Simulation summary

BaCu2O2 (space group I41/amd) by r2SCAN+U => degree of elongation of the equilibrium particle shape 1.06, ECS flatness 1, fractional area of the dominant set of symmetry-equivalent faces on the Wulff polyhedron 47 %, surface energy weighted by Wulff facet area fractions 0.69 J/m², nanoparticle formation energy (size 5 nm) -1.481 eV per atom, sphericity Ψ of the equilibrium particle shape 0.91
HgSb2 (space group P-3m1) by r2SCAN+rVV10 => degree of elongation of the equilibrium particle shape 1, ECS flatness 1.07, fractional area of the dominant set of symmetry-equivalent faces on the Wulff polyhedron 37 %, surface energy weighted by Wulff facet area fractions 0.449 J/m², nanoparticle formation energy (size 5 nm) 0.142 eV per atom, sphericity Ψ of the equilibrium particle shape 0.96
Ni7Ge4 (space group Imm2) by r2SCAN => degree of elongation of the equilibrium particle shape 1.1, ECS flatness 1.01, fractional area of the dominant set of symmetry-equivalent faces on the Wulff polyhedron 35 %, surface energy weighted by Wulff facet area fractions 1.499 J/m², nanoparticle formation energy (size 5 nm) -0.100 eV per atom, sphericity Ψ of the equilibrium particle shape 0.96
Ho3Co2Ge4 (space group C2/m) by r2SCAN => degree of elongation of the equilibrium particle shape 1.05, ECS flatness 1.08, fractional area of the dominant set of symmetry-equivalent faces on the Wulff polyhedron 19 %, surface energy weighted by Wulff facet area fractions 1.29 J/m², nanoparticle formation energy (size 5 nm) -0.546 eV per atom, sphericity Ψ of the equilibrium particle shape 0.94
orthorhombic perovskite barium uranate(IV) by r2SCAN => degree of elongation of the equilibrium particle shape 1.02, ECS flatness 1.02, surface energy weighted by Wulff facet area fractions 0.717 J/m², nanoparticle formation energy (size 5 nm) -3.314 eV per atom
YNiSn (space group Pnma) by r2SCAN+rVV10 => degree of elongation of the equilibrium particle shape 1.06, ECS flatness 1.11, fractional area of the dominant set of symmetry-equivalent faces on the Wulff polyhedron 32 %, surface energy weighted by Wulff facet area fractions 1.47 J/m², nanoparticle formation energy (size 5 nm) -0.501 eV per atom, sphericity Ψ of the equilibrium particle shape 0.94
NbNiB3 (space group Cmcm) by r2SCAN => degree of elongation of the equilibrium particle shape 1.07, ECS flatness 1.1, surface energy weighted by Wulff facet area fractions 1.908 J/m², nanoparticle formation energy (size 5 nm) -0.401 eV per atom, sphericity Ψ of the equilibrium particle shape 0.90
TiNb4In (space group Cmmm) by r2SCAN => degree of elongation of the equilibrium particle shape 1.04, ECS flatness 1.13, fractional area of the dominant set of symmetry-equivalent faces on the Wulff polyhedron 35 %, surface energy weighted by Wulff facet area fractions 2.05 J/m², nanoparticle formation energy (size 5 nm) 0.199 eV per atom, sphericity Ψ of the equilibrium particle shape 0.95
SrAl2O4 (space group P21/c) by r2SCAN => degree of elongation of the equilibrium particle shape 1.041, ECS flatness 1.15, fractional area of the dominant set of symmetry-equivalent faces on the Wulff polyhedron 20 %, surface energy weighted by Wulff facet area fractions 1.47 J/m², nanoparticle formation energy (size 5 nm) -3.168 eV per atom, sphericity Ψ of the equilibrium particle shape 0.95
Hf6CN2 (space group P-31m) by r2SCAN => degree of elongation of the equilibrium particle shape 1.02, ECS flatness 1, fractional area of the dominant set of symmetry-equivalent faces on the Wulff polyhedron 53 %, surface energy weighted by Wulff facet area fractions 2.02 J/m², nanoparticle formation energy (size 5 nm) -0.893 eV per atom, sphericity Ψ of the equilibrium particle shape 0.90
La4Ni3Sn8 (space group Pmm2) by r2SCAN+rVV10 => degree of elongation of the equilibrium particle shape 1.09, ECS flatness 1.019, fractional area of the dominant set of symmetry-equivalent faces on the Wulff polyhedron 37 %, surface energy weighted by Wulff facet area fractions 1.11 J/m², nanoparticle formation energy (size 5 nm) -0.524 eV per atom, sphericity Ψ of the equilibrium particle shape 0.95
Ta3NbC4 (space group Cmmm) by r2SCAN => degree of elongation of the equilibrium particle shape 1, ECS flatness 1.04, surface energy weighted by Wulff facet area fractions 1.649 J/m², nanoparticle formation energy (size 5 nm) -0.507 eV per atom, sphericity Ψ of the equilibrium particle shape 0.81
Sr2NiO3F (space group I4mm) by r2SCAN => degree of elongation of the equilibrium particle shape 1, ECS flatness 1.53, fractional area of the dominant set of symmetry-equivalent faces on the Wulff polyhedron 38 %, surface energy weighted by Wulff facet area fractions 0.803 J/m², nanoparticle formation energy (size 5 nm) -2.527 eV per atom, sphericity Ψ of the equilibrium particle shape 0.90
aluminum antimonide by r2SCAN+rVV10 => degree of elongation of the equilibrium particle shape 1, ECS flatness 1, surface energy weighted by Wulff facet area fractions 0.782 J/m², nanoparticle formation energy (size 5 nm) -0.055 eV per atom, sphericity Ψ of the equilibrium particle shape 0.93
Ce2NiAl4Ge2 (space group I4/mmm) by r2SCAN => degree of elongation of the equilibrium particle shape 1, ECS flatness 1.24, fractional area of the dominant set of symmetry-equivalent faces on the Wulff polyhedron 24 %, surface energy weighted by Wulff facet area fractions 1.136 J/m², nanoparticle formation energy (size 5 nm) -0.487 eV per atom, sphericity Ψ of the equilibrium particle shape 0.94
In3GaP4 (space group P-43m) by r2SCAN+rVV10 => degree of elongation of the equilibrium particle shape 1, ECS flatness 1, surface energy weighted by Wulff facet area fractions 0.87 J/m², nanoparticle formation energy (size 5 nm) -0.198 eV per atom, sphericity Ψ of the equilibrium particle shape 0.911
Ta2CrB6 (space group P6/mmm) by r2SCAN+rVV10 => degree of elongation of the equilibrium particle shape 1, ECS flatness 1.15, surface energy weighted by Wulff facet area fractions 2.40 J/m², nanoparticle formation energy (size 5 nm) -0.444 eV per atom, sphericity Ψ of the equilibrium particle shape 0.91
DyGaAl (space group P-6m2) by r2SCAN => degree of elongation of the equilibrium particle shape 1, ECS flatness 1.076, fractional area of the dominant set of symmetry-equivalent faces on the Wulff polyhedron 55 %, surface energy weighted by Wulff facet area fractions 1.25 J/m², nanoparticle formation energy (size 5 nm) -0.463 eV per atom, sphericity Ψ of the equilibrium particle shape 0.96
beta-diniobium nitride by r2SCAN => degree of elongation of the equilibrium particle shape 1.08, ECS flatness 1, fractional area of the dominant set of symmetry-equivalent faces on the Wulff polyhedron 47 %, surface energy weighted by Wulff facet area fractions 2.58 J/m², nanoparticle formation energy (size 5 nm) -0.777 eV per atom, sphericity Ψ of the equilibrium particle shape 0.95
Li5Ni9P7 (space group P-6) by r2SCAN => degree of elongation of the equilibrium particle shape 1.15, ECS flatness 1, fractional area of the dominant set of symmetry-equivalent faces on the Wulff polyhedron 50 %, surface energy weighted by Wulff facet area fractions 1.14 J/m², nanoparticle formation energy (size 5 nm) -0.575 eV per atom, sphericity Ψ of the equilibrium particle shape 0.94
modified-fluorite ruthenium dioxide by r2SCAN => degree of elongation of the equilibrium particle shape 1, ECS flatness 1, surface energy weighted by Wulff facet area fractions 1.524 J/m², nanoparticle formation energy (size 5 nm) -1.000 eV per atom
Ba9Zn4N (space group I4/m) by r2SCAN+rVV10 => degree of elongation of the equilibrium particle shape 1.02, ECS flatness 1, fractional area of the dominant set of symmetry-equivalent faces on the Wulff polyhedron 20 %, surface energy weighted by Wulff facet area fractions 0.51 J/m², nanoparticle formation energy (size 5 nm) -0.063 eV per atom, sphericity Ψ of the equilibrium particle shape 0.97
Fe4Co5 (space group I4/mmm) by r2SCAN+rVV10 => degree of elongation of the equilibrium particle shape 1.04, ECS flatness 1, surface energy weighted by Wulff facet area fractions 2.984 J/m², nanoparticle formation energy (size 5 nm) 0.119 eV per atom, sphericity Ψ of the equilibrium particle shape 0.96
TlSc4S6 (space group Cmcm) by r2SCAN+rVV10 => degree of elongation of the equilibrium particle shape 1.09, ECS flatness 1.021, surface energy weighted by Wulff facet area fractions 0.65 J/m², nanoparticle formation energy (size 5 nm) -1.819 eV per atom, sphericity Ψ of the equilibrium particle shape 0.89
MnFeSn4 (space group I422) by r2SCAN => degree of elongation of the equilibrium particle shape 1, ECS flatness 1.091, fractional area of the dominant set of symmetry-equivalent faces on the Wulff polyhedron 42 %, surface energy weighted by Wulff facet area fractions 0.73 J/m², nanoparticle formation energy (size 5 nm) 0.189 eV per atom, sphericity Ψ of the equilibrium particle shape 0.93
In2Ti5N3 (space group R-3m) by r2SCAN => degree of elongation of the equilibrium particle shape 1.25, ECS flatness 1, fractional area of the dominant set of symmetry-equivalent faces on the Wulff polyhedron 31 %, surface energy weighted by Wulff facet area fractions 1.674 J/m², nanoparticle formation energy (size 5 nm) -1.170 eV per atom, sphericity Ψ of the equilibrium particle shape 0.93
TaBSe (space group R-3m) by r2SCAN+rVV10 => degree of elongation of the equilibrium particle shape 1, ECS flatness 6.08, fractional area of the dominant set of symmetry-equivalent faces on the Wulff polyhedron 74 %, surface energy weighted by Wulff facet area fractions 0.501 J/m², nanoparticle formation energy (size 5 nm) -0.783 eV per atom, sphericity Ψ of the equilibrium particle shape 0.57
HgCd3Te4 (space group I-42m) by r2SCAN+rVV10 => degree of elongation of the equilibrium particle shape 1, ECS flatness 1.003, fractional area of the dominant set of symmetry-equivalent faces on the Wulff polyhedron 66 %, surface energy weighted by Wulff facet area fractions 0.34 J/m², nanoparticle formation energy (size 5 nm) -0.326 eV per atom, sphericity Ψ of the equilibrium particle shape 0.91
FeVMoO7 (space group P-1) by r2SCAN+U => degree of elongation of the equilibrium particle shape 1.41, ECS flatness 1.739, fractional area of the dominant set of symmetry-equivalent faces on the Wulff polyhedron 50 %, surface energy weighted by Wulff facet area fractions 0.33 J/m², nanoparticle formation energy (size 5 nm) -1.954 eV per atom
B2 RuGa by r2SCAN => degree of elongation of the equilibrium particle shape 1, ECS flatness 1, surface energy weighted by Wulff facet area fractions 1.933 J/m², nanoparticle formation energy (size 5 nm) -0.115 eV per atom, sphericity Ψ of the equilibrium particle shape 0.93
Cu2SnSe2S (space group Cmc21) by r2SCAN+rVV10 => degree of elongation of the equilibrium particle shape 1.01, ECS flatness 1.227, fractional area of the dominant set of symmetry-equivalent faces on the Wulff polyhedron 30 %, surface energy weighted by Wulff facet area fractions 0.44 J/m², nanoparticle formation energy (size 5 nm) -0.261 eV per atom, sphericity Ψ of the equilibrium particle shape 0.89
Sc5HfN4 (space group C2/m) by r2SCAN+rVV10 => degree of elongation of the equilibrium particle shape 1.03, ECS flatness 1.09, fractional area of the dominant set of symmetry-equivalent faces on the Wulff polyhedron 56 %, surface energy weighted by Wulff facet area fractions 1.548 J/m², nanoparticle formation energy (size 5 nm) -1.575 eV per atom, sphericity Ψ of the equilibrium particle shape 0.83